Compound, System, Method, Remark, Result
the gas-phase dissociative ionization e⁻ + AlH(OH) → Al(OH) + H⁺ + 2 e⁻, -, B2GP-PLYP-D3(BJ)//ωB97X-D3(BJ), not checked against measurements, thermodynamic energy threshold E_thr at 0 K 15.02 eV
InGaZnO4 in a low-density amorphous state at 4.75 g/cm³, "O atom (neighbours In at 2.07 Å (which has 5 O), In at 2.09 Å (4 O), In at 2.17 Å (5 O); 2.3 Å from the defect) at an O vacancy (charge +1; the missing O was bonded to 3 In; nearest metals In at 1.8 Å, In at 2.0 Å, In at 2.2 Å, Zn at 3.2 Å and Zn at 3.4 Å)", LAK on r2SCAN geometries, a learned potential made the glass; this form is never the stable one in HSE06, s-orbital spin population in the atom's PAW sphere 0.005 electrons; on-site p spin magnetisation within the PAW radius 0.080 electrons
an isolated pair of neutral Cl and La atoms, "lowest electronic state found, classical scattering by the repulsive part of the potential, by centre-of-mass energy", scalar-relativistic ωB97M-V, not checked against measurements, MTCS at 100 eV 4.75 Å²; MTCS at 300 eV 2.84 Å²; MTCS at 1000 eV 1.39 Å²; MTCS at 3000 eV 0.680 Å²
gaseous CoI, name: cobalt monoiodide, B2GP-PLYP-D3(BJ)//ωB97X-D3(BJ), not checked against measurements, IE_v 8.62 eV; adiabatic IP 8.62 eV